According to r2SCAN+rVV10, CaLi2Mg2N2O (R-3m, no. 166) has a bulk elastic modulus of 106 GPa.